{"formula": "monoclinic HfO2", "sg": "P21/c", "case": "Mo on Hf's site, net spin 2 μB at charge -2 and 1 μB at charge -3", "xc": "HSE", "remark": "one charge is never the lowest (negative U); such energies were too low in their lab check", "Franck-Condon photoionization energy for electron release from charge -3 [eV]": 1.45}